Compound & Space group & System & Functional & Remark & Result \\
\hline
TaSi3C4 & R3m & - & PET-OMAD-S (machine-learned potential) & doubtful: the cell is unstable against strain in DFT & C44 55.35 GPa; Poisson's ratio (Voigt–Reuss–Hill average) 0.289; longitudinal wave speed cL in a polycrystal 7.704 km s⁻¹; S-wave velocity of the polycrystalline material 4.193 km s⁻¹; Debye temperature from elastic constants 621.0 K \\
IrAl4 & No. 166 & - & optPBE-vdW & - & density of states within about 0.2 eV of the Fermi energy 0.451 states/eV per atom \\
AuAl & No. 198 & - & HSE06 & - & density of states within about 0.2 eV of the Fermi energy 0.169 states/eV per atom \\
Sr3Ga3Ge2SbO14 & P321 & +1.5% biaxial strain in the (0001) plane & PBEsol & - & energy difference ΔE with respect to the unstrained lattice 2.951 meV per atom; avg. in-plane stress (+ = tension) 2.287 GPa \\